DFT results

When oxygen vacancy (V_O) close to the interface between amorphous Hf$_{0.5}$Zr$_{0.5}$O$_{2}$ and amorphous SiO$_{2}$ (distance to interface 1 = 2.7 Å, in a-Hf$_{0.5}$Zr$_{0.5}$O$_{2}$, nearest neighbors 2 × Hf, 1 × Zr) is calculated with TASK (remark: one site in one model; a metastable level in HSE06; the glass itself may hold the carrier; includes a wider rearrangement of the stack; not converged with the cell's size; a lower structure may be missing; the same calculation in HSE06 missed its lab check), the transition level above valence band of amorphous Hf0.5Zr0.5O2 (+2/+1) is 4.44 eV.